| compound | system | functional | longest Ir–C bond in the adsorbed species [Å] | longest C–O bond in the adsorbed species [Å] |
|---|---|---|---|---|
| Ir(Me-amd)(CO)2 adsorbed on Ir(111) precovered with 1.9 Me-amd per nm² | 1.61 nm² cell, Me-amd: N,N'-dimethylacetamidinate | rev-vdW-DF2 | 2.04 | 1.20 |